| Compound | Symmetry | System | Theory | Remark | Result |
|---|---|---|---|---|---|
| zinc-blende gallium arsenide | No. 216 | Ga–Mg defect pair (Ga_As–Mg_Ga), ground-state structure at each charge state q | DD-r²SCAN | - | V_rel (q = 0) 12.5 Å³; (dE_f/dε_∥)_min over orientations, (001) biaxial strain, tension positive, q = 0 -88 meV/%; (dE_f/dε_∥)_max over orientations, (001) biaxial strain, tension positive, q = 0 -57 meV/%; strain derivative of the defect formation energy for uniaxial stress along [110] (tensile strain positive), charge state 0, minimum over defect orientations -93 meV/%; highest slope of formation energy vs. tensile strain among defect orientations, uniaxial stress along [110], charge 0 7 meV/% |
| 4H-silicon carbide | No. 186 | Cl–Sc defect pair (Cl_C–Sc_Si), ground-state structure at each charge state q | r²SCAN | not checked against measurements | V_rel (q = +1, EF = VBM) 20.0 Å³; trace of the relaxation volume tensor for q = +1, EF at the CBM 20.4 Å³; dΔE_f/dε for (001) in-plane biaxial strain (positive in tension), q = +1, εF = 0 at the VBM -716 meV/%; strain derivative of the defect formation energy for uniaxial stress along [100] (tensile strain positive), charge state +1, EF at the VBM, minimum over defect orientations -291 meV/%; upper limit over orientations of the formation energy vs. tensile strain slope, uniaxial stress along [100], charge +1, Fermi energy at the valence band edge -278 meV/% |
| quartz (silica) | No. 154 | F–Ge defect pair (F_O–Ge_Si), ground-state structure at each charge state q | DD-r²SCAN | not checked against measurements | V_rel (q = -1, EF = VBM) 5.2 Å³; trace of the relaxation volume tensor for q = -1, EF at the CBM -15.5 Å³; dΔE_f/dε for (001) in-plane biaxial strain (positive in tension), q = -1, εF = 0 at the VBM -27 meV/%; strain derivative of the defect formation energy for uniaxial stress along [100] (tensile strain positive), charge state -1, EF at the VBM, minimum over defect orientations -27 meV/%; upper limit over orientations of the formation energy vs. tensile strain slope, uniaxial stress along [100], charge -1, Fermi energy at the valence band edge 5 meV/% |
| c-boron arsenide | - | He interstitial, in the lowest-energy configuration along its migration path | GGA-PBEsol | not checked against measurements | V_rel (q = 0) 4.5 Å³ |
| monoclinic hafnium oxide | - | Ba–H defect pair (Ba_Hf–Hᵢ), ground-state structure at each charge state q | r²SCAN | not checked against measurements | V_rel (q = -1, EF = VBM) 19.9 Å³; trace of the relaxation volume tensor for q = -1, EF at the CBM 19.0 Å³; dΔE_f/dε for (001) in-plane biaxial strain (positive in tension), q = -1, εF = 0 at the VBM -441 meV/%; slope of defect formation energy vs. tensile strain, uniaxial stress along [100], charge -1, Fermi level at the valence band edge -167 meV/% |
| HZO (HfZrO₄) | No. 7 | N–Sr defect pair (N_O–Sr_Hf), alloy with ordered site occupancies, energetically preferred defect structure taken separately for each charge | r²SCAN | not checked against measurements | V_rel (q = +1, EF = VBM) 15.1 Å³; trace of the relaxation volume tensor for q = +1, EF at the CBM 17.2 Å³; dΔE_f/dε for (001) in-plane biaxial strain (positive in tension), q = +1, εF = 0 at the VBM -182 meV/%; slope of defect formation energy vs. tensile strain, uniaxial stress along [100], charge +1, Fermi level at the valence band edge -96 meV/% |
| monoclinic zirconia | No. 14 | Si–Ti defect pair (Si_Zr–Ti_Zr), ground-state structure at each charge state q | DD-r²SCAN | not checked against measurements | V_rel (q = 0) -2.3 Å³; slope of the defect formation energy versus biaxial strain in the (001) plane (tensile positive) for charge state 0 257 meV/%; ∂E_form/∂ε for [100] uniaxial loading with free lateral relaxation, tensile strain positive, charge 0 41 meV/% |
| zircon-type ZrSiO₄ | - | Ru interstitial, in the lowest-energy configuration along its migration path | r²SCAN | a rival form or path lies close; not checked against measurements | V_rel (q = +1, EF = VBM) 9.6 Å³; trace of the relaxation volume tensor for q = +1, EF at the CBM 14.1 Å³ |
| wurtzite gallium nitride | - | Zn–F defect pair (Zn_Ga–Fᵢ), ground-state structure at each charge state q | HSE | not checked against measurements | V_rel (q = 0) 11.8 Å³; slope of the defect formation energy versus biaxial strain in the (001) plane (tensile positive) for charge state 0 -264 meV/%; strain derivative of the defect formation energy for uniaxial stress along [100] (tensile strain positive), charge state 0, minimum over defect orientations -139 meV/%; highest slope of formation energy vs. tensile strain among defect orientations, uniaxial stress along [100], charge 0 -35 meV/% |
| rutile germanium dioxide | No. 136 | As–Sb defect pair (As_Ge–Sb_Ge), ground-state structure at each charge state q | DD-r²SCAN | the pair may not be bound; not checked against measurements | V_rel (q = +2, EF = VBM) 6.2 Å³; trace of the relaxation volume tensor for q = +2, EF at the CBM 22.9 Å³; dΔE_f/dε for (001) in-plane biaxial strain (positive in tension), q = +2, εF = 0 at the VBM -122 meV/%; slope of defect formation energy vs. tensile strain, uniaxial stress along [100], charge +2, Fermi level at the valence band edge -32 meV/% |
| zinc-blende InP | F-43m | C on P's site next to C on P's site, in its lowest form at each charge | HSE | - | V_rel (q = +2, EF = VBM) -3.7 Å³; trace of the relaxation volume tensor for q = +2, EF at the CBM 24.7 Å³; dΔE_f/dε for (001) in-plane biaxial strain (positive in tension), q = +2, εF = 0 at the VBM 15 meV/%; strain derivative of the defect formation energy for uniaxial stress along [110] (tensile strain positive), charge state +2, EF at the VBM, minimum over defect orientations -6 meV/%; upper limit over orientations of the formation energy vs. tensile strain slope, uniaxial stress along [110], charge +2, Fermi energy at the valence band edge 21 meV/% |
| rhombohedral LaAlO3 | R-3c | N on O's site next to a vacancy of Al, in its lowest form at each charge | r²SCAN | rough, as the host's stress is far from linear; not checked against measurements | V_rel (q = +1, EF = VBM) 5.5 Å³; trace of the relaxation volume tensor for q = +1, EF at the CBM 4.5 Å³ |
| Si2N2O | Cmc21 | Al on Si's site next to F on O's site, in its lowest form at each charge | r²SCAN | not checked against measurements | V_rel (q = 0) 6.6 Å³; slope of the defect formation energy versus biaxial strain in the (001) plane (tensile positive) for charge state 0 -72 meV/%; ∂E_form/∂ε for [100] uniaxial loading with free lateral relaxation, tensile strain positive, charge 0 0 meV/% |
| cubic yttrium oxide | No. 206 | F–Ge defect pair (F_O–Ge_Y), ground-state structure at each charge state q | HSE | not checked against measurements | V_rel (q = 0) 5.3 Å³; (dE_f/dε_∥)_min over orientations, (001) biaxial strain, tension positive, q = 0 -59 meV/%; (dE_f/dε_∥)_max over orientations, (001) biaxial strain, tension positive, q = 0 -33 meV/%; strain derivative of the defect formation energy for uniaxial stress along [110] (tensile strain positive), charge state 0, minimum over defect orientations -42 meV/%; highest slope of formation energy vs. tensile strain among defect orientations, uniaxial stress along [110], charge 0 -3 meV/% |
| C | Fd-3m | B on C's site next to Sn on C's site, in its lowest form at each charge | r²SCAN | - | V_rel (q = 0) 17.8 Å³; slope of the defect formation energy versus biaxial strain in the (001) plane (tensile positive) for charge state 0 -897 meV/%; strain derivative of the defect formation energy for uniaxial stress along [110] (tensile strain positive), charge state 0, minimum over defect orientations -486 meV/%; highest slope of formation energy vs. tensile strain among defect orientations, uniaxial stress along [110], charge 0 -399 meV/% |
| 2H-aluminum nitride | - | C–Sc defect pair (C_N–Sc_Al), ground-state structure at each charge state q | DD-r²SCAN | not checked against measurements | V_rel (q = 0) 10.2 Å³; slope of the defect formation energy versus biaxial strain in the (001) plane (tensile positive) for charge state 0 -322 meV/%; ∂E_form/∂ε for [100] uniaxial loading with free lateral relaxation, tensile strain positive, charge 0 -115 meV/% |
| zinc-blende ZnSe | F-43m | As on Se's site, in its lowest form at each charge | DD-r²SCAN | not checked against measurements | V_rel (q = -1, EF = VBM) 0.2 Å³; trace of the relaxation volume tensor for q = -1, EF at the CBM -11.0 Å³; dΔE_f/dε for (001) in-plane biaxial strain (positive in tension), q = -1, εF = 0 at the VBM -1 meV/%; slope of defect formation energy vs. tensile strain, uniaxial stress along [110], charge -1, Fermi level at the valence band edge 0 meV/% |
| zinc-blende ZnS | No. 216 | Au interstitial, in the lowest-energy configuration along its migration path | GGA-PBEsol | not checked against measurements | V_rel (q = +1, EF = VBM) 28.4 Å³; trace of the relaxation volume tensor for q = +1, EF at the CBM 37.1 Å³ |
| monoclinic gallium oxide | - | Be–Ca defect pair (Be_Ga–Ca_Ga), ground-state structure at each charge state q | HSE | not checked against measurements | V_rel (q = -1, EF = VBM) 4.8 Å³; trace of the relaxation volume tensor for q = -1, EF at the CBM -2.6 Å³ |
| diamond cubic silicon | - | S–O defect pair (S_Si–Oᵢ), ground-state structure at each charge state q | HSE | - | V_rel (q = +2, EF = VBM) 11.0 Å³; trace of the relaxation volume tensor for q = +2, EF at the CBM 5.3 Å³; (dE_f/dε_∥)_min over orientations, (001) biaxial strain, tension positive, q = +2, EF = E_VBM -86 meV/%; (dE_f/dε_∥)_max over orientations, (001) biaxial strain, tension positive, q = +2, EF = E_VBM -81 meV/%; strain derivative of the defect formation energy for uniaxial stress along [110] (tensile strain positive), charge state +2, EF at the VBM, minimum over defect orientations -91 meV/%; upper limit over orientations of the formation energy vs. tensile strain slope, uniaxial stress along [110], charge +2, Fermi energy at the valence band edge 11 meV/% |
| zinc-blende gallium antimonide | No. 216 | vacancy–H defect pair (Vac_Sb–Hᵢ), ground-state structure at each charge state q | r²SCAN | not checked against measurements | V_rel (q = +2, EF = VBM) 17.0 Å³; trace of the relaxation volume tensor for q = +2, EF at the CBM 62.3 Å³; dΔE_f/dε for (001) in-plane biaxial strain (positive in tension), q = +2, εF = 0 at the VBM -65 meV/%; strain derivative of the defect formation energy for uniaxial stress along [110] (tensile strain positive), charge state +2, EF at the VBM, minimum over defect orientations -35 meV/%; upper limit over orientations of the formation energy vs. tensile strain slope, uniaxial stress along [110], charge +2, Fermi energy at the valence band edge -29 meV/% |
| hexagonal lanthanum oxide | No. 164 | Pd interstitial, in the lowest-energy configuration along its migration path | GGA-PBEsol | a rival form or path lies close; not checked against measurements | V_rel (q = 0) 25.5 Å³ |
| cubic gallium phosphide | - | Ni replacing Ga, ground-state structure at each charge state q | HSE | not checked against measurements | V_rel (q = -2, EF = VBM) -5.5 Å³; trace of the relaxation volume tensor for q = -2, EF at the CBM 0.9 Å³; dΔE_f/dε for (001) in-plane biaxial strain (positive in tension), q = -2, εF = 0 at the VBM 34 meV/%; strain derivative of the defect formation energy for uniaxial stress along [110] (tensile strain positive), charge state -2, EF at the VBM, minimum over defect orientations 6 meV/%; upper limit over orientations of the formation energy vs. tensile strain slope, uniaxial stress along [110], charge -2, Fermi energy at the valence band edge 28 meV/% |
| sapphire (alumina) | - | N–Si defect pair (N_O–Si_Al), ground-state structure at each charge state q | HSE | not checked against measurements | V_rel (q = 0) -0.9 Å³; slope of the defect formation energy versus biaxial strain in the (001) plane (tensile positive) for charge state 0 22 meV/%; strain derivative of the defect formation energy for uniaxial stress along [100] (tensile strain positive), charge state 0, minimum over defect orientations -1 meV/%; highest slope of formation energy vs. tensile strain among defect orientations, uniaxial stress along [100], charge 0 21 meV/% |
| θ-tantalum nitride | - | Au–vacancy defect pair (Au_Ta–Vac_Ta), in the lowest-energy configuration along its migration path | r²SCAN | a rival form or path lies close; not checked against measurements | defect relaxation volume -0.2 Å³ |
| wurtzite zinc oxide | - | N–Sn defect pair (N_O–Sn_Zn), ground-state structure at each charge state q | DD-r²SCAN | not checked against measurements | V_rel (q = +1, EF = VBM) 9.1 Å³; trace of the relaxation volume tensor for q = +1, EF at the CBM 11.6 Å³; dΔE_f/dε for (001) in-plane biaxial strain (positive in tension), q = +1, εF = 0 at the VBM -112 meV/%; strain derivative of the defect formation energy for uniaxial stress along [100] (tensile strain positive), charge state +1, EF at the VBM, minimum over defect orientations -31 meV/%; upper limit over orientations of the formation energy vs. tensile strain slope, uniaxial stress along [100], charge +1, Fermi energy at the valence band edge -29 meV/% |
| bcc iron | No. 229 | Zn at a substitutional site | RPBE | this method missed its lab check | defect relaxation volume 4.3 Å³; formation energy sensitivity to equibiaxial tensile strain in the (110) plane, ∂E_form/∂ε -53 meV/%; strain derivative of the defect formation energy under uniaxial tension along [100] -14 meV/% |
| MgO | Fm-3m | Ga on Mg's site next to Sc on Mg's site, in its lowest form at each charge | HSE | not checked against measurements | V_rel (q = 0) 15.1 Å³; (dE_f/dε_∥)_min over orientations, (001) biaxial strain, tension positive, q = 0 -215 meV/%; (dE_f/dε_∥)_max over orientations, (001) biaxial strain, tension positive, q = 0 -210 meV/%; strain derivative of the defect formation energy for uniaxial stress along [110] (tensile strain positive), charge state 0, minimum over defect orientations -145 meV/%; highest slope of formation energy vs. tensile strain among defect orientations, uniaxial stress along [110], charge 0 -55 meV/% |
| titanium trialuminide (TiAl₃) | No. 139 | Ar interstitial, ground-state site, kick-out geometry with Ar on the Al site, Ar neighbors: 4 Ti and 8 Al, matrix Al shifted off-lattice | r²SCAN | rough, from a coarse k-mesh | defect relaxation volume 30.9 Å³ |
| tungsten disilicide (WSi₂) | No. 139 | W on the Si site | r²SCAN | - | relaxation volume V_rel calculated with a supercell of 300 lattice sites 7.4 Å³; QTAIM charge of the W antisite atom 0.39 e |
| tantalum (Ta) | No. 229 | Sn at a substitutional site | GGA-PBEsol | this method missed its lab check | defect relaxation volume 3.0 Å³; formation energy sensitivity to equibiaxial tensile strain in the (110) plane, ∂E_form/∂ε -37 meV/%; strain derivative of the defect formation energy under uniaxial tension along [100] -10 meV/% |
| β-silicon nitride | - | Ge–Hf defect pair (Ge_Si–Hf_Si), ground-state structure at each charge state q | HSE | the pair may not be bound; not checked against measurements | V_rel (q = 0) 16.2 Å³; slope of the defect formation energy versus biaxial strain in the (001) plane (tensile positive) for charge state 0 -337 meV/%; strain derivative of the defect formation energy for uniaxial stress along [100] (tensile strain positive), charge state 0, minimum over defect orientations -151 meV/%; highest slope of formation energy vs. tensile strain among defect orientations, uniaxial stress along [100], charge 0 -69 meV/% |